c-CCHCHCH(O)CHCH/Ir(100)
functional: optB88-vdW//rev-vdW-DF2
remark: the same calculation in rev-vdW-DF2 missed its lab check
formation energy (against H2O(g), CH4(g) and H2(g)): 5.43 eV

low quartz (SiO2), S-Al pair (S_O–Al_Si), charge +2, spin 1/2, about C1 symmetry, nucleus: S with 1 O at 1.58 Å and 1 Si at 2.35 Å, part of the defect and with the most spin
functional: r²SCAN on HSE06 geometries
remark: the sign means little, as η is near 1
quadrupole coupling eQVzz/h of ³³S: -36.7 MHz

the gas-phase abstraction Rh(EtCp)(CO)2 + O → Rh(cyclo[C(CHCH3)CHCHCHCH])(CO)2 + OH
functional: transition-state theory with Eckart tunneling on r²SCAN-D4//ωB97X-D3(BJ)
remark: not checked against measurements; overstated, as the saddle lies below the reactants
log10 of the rate constant in cm³ molecule⁻¹ s⁻¹ (100 °C, high-pressure limit): -9.2
log10 of the rate constant in cm³ molecule⁻¹ s⁻¹ (200 °C, high-pressure limit): -9.2
log10 of the rate constant in cm³ molecule⁻¹ s⁻¹ (300 °C, high-pressure limit): -9.2
log10 of the rate constant in cm³ molecule⁻¹ s⁻¹ (400 °C, high-pressure limit): -9.1

amorphous indium zinc oxide with an atomic In:Zn ratio of 1:1, Zn atom (neighbours O at 1.90, 1.94, 2.03 and 2.18 Å; nearest metal In at 2.77 Å; 2.93 Å from the defect) at interstitial H (charge +1; as a hydroxyl; nearest metals Zn at 2.5 Å, Zn at 2.5 Å, Zn at 2.5 Å, In at 2.7 Å and In at 2.8 Å)
functional: r²SCAN ΔSCF
remark: not checked against measurements; a learned potential made the glass; includes a lasting rearrangement of the glass; without the cell's charged background, about 0.2 eV higher per unit of positive charge
core-level Zn 2p binding-energy shift (relative to its element's mean in the defect-free film): 0.87 eV

reaction Al(iPr-amd)(C2H5)* → Al(C2H5)* + iPr-amd* on Al/Cu-terminated θ-CuAl2(101), iPr-amd: N,N'-diisopropylacetamidinate
functional: harmonic transition-state theory on r²SCAN+rVV10//rev-vdW-DF2
remark: the same calculation in rev-vdW-DF2 missed its lab check on barriers; a much lower path may exist; DFT didn't follow the whole path
log10 of the forward rate constant in s⁻¹ (200 °C): -3.0
log10 of the forward rate constant in s⁻¹ (300 °C): -0.3
log10 of the forward rate constant in s⁻¹ (400 °C): 1.6
log10 of the backward rate constant in s⁻¹ (300 °C, per site at unit coverages): 2.0

4H-SiC, interstitial Mo, 4H polytype, charge +3, spin 3/2, about C3v symmetry, nucleus: Si with 4 C at 1.87 to 1.88 Å, 3.97 Å from the atom with the most spin, mean of 3 alike
functional: r²SCAN on HSE06 geometries
remark: the ground state is unsure; the isotropic part lacks core polarization
isotropic ²⁹Si hyperfine coupling a: 4.97 MHz
axial ²⁹Si hyperfine coupling b (A∥ = a + 2b): 0.12 MHz

adsorbate-free AlN(10-10), ordered monolayer of the phosphonic acid C7H9O3P (R-PO(OH)2 → RPO3H* + H*, R = benzyl, H* on a surface anion), 3.24 molecules/nm², 1 per cell
functional: r²SCAN+rVV10 on rev-vdW-DF2 geometries
remark: this kind of calculation missed its lab check; such changes were mostly too negative; protons moved, so the layer isn't quite the equation's product
change in work function on coating (the step in the vacuum level, with no band bending): 1.06 eV

HfSiO4 in I41/amd, Ti on Hf's site next to a vacancy of Si, charge -1, spin 1/2, about C2v symmetry, nucleus: O with 1 O at 1.31 Å and 2 Hf at 2.14 to 2.81 Å, with the most spin, mean of 2 alike
functional: r²SCAN on HSE06 geometries
net spin on the atom (in its Voronoi cell): 0.491 electrons

amorphous oxide with a metal composition of In:Ga:Zn = 1:1:2, In atom (bonded to 4 O; 3.88 Å from the defect) at interstitial H (charge +1; as a hydroxyl; nearest metals Zn at 2.3 Å, Zn at 2.4 Å, Ga at 2.8 Å, Zn at 3.1 Å and Ga at 3.2 Å)
functional: r2SCAN
remark: not checked against measurements; a learned potential made the glass; without the cell's charged background, about 0.2 eV higher per unit of positive charge; with the core hole its sign may differ
initial-state In 1s binding-energy shift (relative to its element's mean in the defect-free film): 0.27 eV
initial-state In 1s binding-energy shift (relative to the same atom without the defect): -0.07 eV

the reaction SiHI* → SiI* + H* on Si/Ti-terminated Ti5Si3(0001)
functional: RPBE//rev-vdW-DF2
remark: the program warned about an electronic state
activation barrier from the adsorbed reactant: 0.98 eV

TaTiN2 in I4_1/amd, interstitial F, another low-energy site, F coordinated by 2 Ti, 1 Ta and 4 N, host N displaced off its lattice sites, 0.78 Å from the nearest ideal N site
functional: r2SCAN
remark: the real crystal is probably full of vacancies, unlike this ideal one
vibrational energy ħω of F in the fixed host (lowest of three modes): 49 meV
vibrational energy ħω of F in the fixed host (middle of three modes): 51 meV
vibrational energy ħω of F in the fixed host (highest of three modes): 58 meV

W diffusion along the Σ19 (116)[1-10] symmetric tilt grain boundary in bcc Mo
functional: RPBE
remark: the same calculation in r2SCAN missed its lab check
activation energy including any defect formation (along [1-10]): 1.49 eV
activation energy including any defect formation (along [33-1]): 3.06 eV

step Rh(acac)(CO)2* → Rh(CH3C(O)CHC(CH2)O)(CO)2* + H* on the (211) surface of rhodium precovered with 11.2 B atoms per square nanometre, 1.78 nm² cell, acac: acetylacetonate
functional: r²SCAN+rVV10//rev-vdW-DF2
remark: the same calculation in rev-vdW-DF2 missed its lab check on clean surfaces' barriers; the slab's lower magnetic state isn't used; it binds differently on the clean surface
energy of the transition state less that on the clean surface, both relative to the gas: 0.88 eV

reaction CoCp(CO)2* → CoCp(CO)* + CO* on Si-terminated CoSi2(111) precovered with 6.1 Co per nm², cell cross-section 1.49 nm^2
functional: rev-vdW-DF2
remark: this method missed its lab check on clean surfaces' barriers; an adsorbed state may be short-lived; it may split as it lands
activation barrier from the adsorbed reactant: 0.19 eV

ZrHfO4 in Pc, Y-Ta pair (Y_Zr–Ta_Hf), polar orthorhombic phase, Hf and Zr in alternate (001) planes, charge -1, spin 1/2, about C1 symmetry, nucleus: O with 1 Ta at 2.04 Å, 1 Zr at 2.14 Å and 1 Hf at 2.16 Å, 2.04 Å from the atom with the most spin
functional: HSE06
net p spin on the atom (in its PAW sphere): 0.004 electrons

the aqueous cleavage of the Ge-Si bond of GeH(OH)2-SiH3 (a cluster model of SiGe) by HF with H3O⁺, 3 further explicit waters, etchant at 1 mol/L, its parts already together, associative path
functional: LC-ωPBE-D3(BJ)/SMD//B3LYP-D4
remark: this method missed its lab check; ωB97M-V's barriers for Ge and SiGe are far above those from measured etch rates
Gibbs energy barrier at 25 °C (largest rise from the reactants or any minimum reached first, even off the path): 184.9 kJ/mol
log10 of the Eyring rate per bond in s⁻¹ (25 °C, 1 mol/L of preassociated etchant): -19.6

outward diffusion of B at the Si-terminated tetragonal WSi2(112) surface, 1.2 B atoms/nm², from its most stable site 2.15 to 4.3 Å deep to that up to 2.15 Å deep
functional: r²SCAN+rVV10 + harmonic transition-state theory on rescaled rev-vdW-DF2 geometries and vibrations
remark: not checked against measurements; a lower route may have been missed; the saddle leads to a state with a displaced host atom
log10 of the rate constant in s⁻¹ (200 °C): 2.8
log10 of the rate constant in s⁻¹ (300 °C): 4.6
log10 of the rate constant in s⁻¹ (400 °C): 5.9

C2H4 adsorbed on Al/Ru-terminated RuAl(110)
functional: detailed balance with unit sticking on RPBE//rev-vdW-DF2
remark: the same calculation in rev-vdW-DF2 missed its lab check on binding energies
log10 of the desorption rate constant in s⁻¹ (200 °C): 10.2
log10 of the desorption rate constant in s⁻¹ (300 °C): 11.3
log10 of the desorption rate constant in s⁻¹ (400 °C): 12.0

GaSe/Al2Se3 heterobilayer with polar α-In2Se3-type Al2Se3, 1×1-on-1×1 interface, polar layer strained to the common lattice, its dipole oriented away from the GaSe adjoining its hexacoordinate side
functional: HSE06 on r²SCAN+rVV10 geometries
remark: not checked against measurements
valence band offset (GaSe's edge minus the polar layer's): 0.913 eV
valence band edge of GaSe relative to the vacuum below the polar layer: -4.261 eV

β-ZrF4 (-111) facet, ligand transfer F* + Ga(CH3)3 → CH3* + GaF(CH3)2, which hands CH3 to a top Zr atom (originally bonded to 6 F), 1.80 nm^2 surface supercell
functional: rev-vdW-DF2//r²SCAN+rVV10
remark: r2SCAN+rVV10 missed its lab check on barriers; a higher saddle may lie on the way; a lower path may exist; a more strongly bound state lies off this path
overall barrier (largest rise from any state to a later one, desorption included): 1.57 eV

migration of atomic nitrogen into the Ru(10-15) stepped surface, 4.9 at./nm² of adsorbed N (5 per simulation cell), weakest-bound atom migrating from the shallower (≤ 2.15 Å) to the deeper (2.15–4.3 Å) subsurface region, most stable site in each, others as surface spectators
functional: rev-vdW-DF2
remark: not checked against measurements; not the effective barrier, as the route passes a lower minimum that would trap the atom
energy of the saddle point relative to the starting site (without zero-point energy): 2.34 eV

bare MgO(100), ordered monolayer of the phosphonic acid C6H7O3P (R-PO(OH)2 → RPO3H* + H*, R = phenyl, H* on a surface anion), 3.79 molecules per nm², 2 per cell
functional: r²SCAN+rVV10 on rev-vdW-DF2 geometries
remark: not checked against measurements; protons moved, so the layer isn't quite the equation's product; the molecules pull a cation off the surface, and may etch it
reaction energy per molecule (from the uncoated surface and the gas, negative if favourable): -3.12 eV

C in Fd-3m, Be on C's site next to interstitial H, charge 0, spin 1/2, about Cs symmetry, nucleus: H with 1 C at 1.10 Å and 1 Be at 1.25 Å, part of the defect, 1.65 Å from the atom with the most spin
functional: HSE06
remark: probably depends on the cell's size
principal ¹H hyperfine value (smallest in size): 4.88 MHz
principal ¹H hyperfine value (middle in size): -39.9 MHz
principal ¹H hyperfine value (largest in size): -45.6 MHz

InF3 (01-12) surface, ligand transfer F* + SnCl4 → Cl* + SnFCl3, which hands Cl to a top In atom (originally bonded to 6 F), 1.17 nm^2 surface supercell
functional: HSE06-D3(BJ)//r²SCAN+rVV10
remark: r2SCAN+rVV10 missed its lab check on barriers; a higher saddle may lie on the way; a lower path may exist; the barrier may be largely the molecule's release from another site; the saddle may be that of another motion
activation barrier (from the adsorbed state): 0.82 eV
transition-state energy (relative to the separated reactants): -0.51 eV
reverse barrier (from an intermediate): 0.40 eV